Computed values

Compound & Symmetry & Case & Theory & Energy relative to the unstrained cell [meV/atom] & Mean in-plane stress, positive in tension [GPa] \\
\hline
ordered Ta$_{1.5}$Nb$_{1.5}$Br$_{8}$ & Cm & (001)-plane biaxial strain: +1% & SevenNet-l3i5+D3(BJ) (machine-learned potential) & 1.928 & 1.185 \\
Ag3Sb & Pmm2 & +0.5% biaxial strain in the (001) plane & PET-OMAD-S (machine-learned potential) & 0.227 & 0.382 \\